Simulation summary

Calculations on YPdAs(11$\bar{2}$0) (P6$_3$mc) (film thickness 4.3 Å) with TASK yield an electron affinity χ of 2.65 eV.